DFT results

Task: estimate the B3LYP-D4/C-PCM with 12 explicit outer waters result for [Sn(C2H8NO)2(OH)2]²⁺ dissolved in water (seesaw, singlet, ligand bound by 2 alcohol OH, protonated at amine N ×2 and coordinated alcohol O ×2; ligand, in any protonation state: ethanolamine).
Answer: average bond distance between Sn and the ligand's alcohol OH group 2.571 Å, Sn–O(H) bond length (avg.) 2.118 Å, number of solute–outer water hydrogen bonds with the solute as donor 7 and n_HB accepted from outer-shell waters 2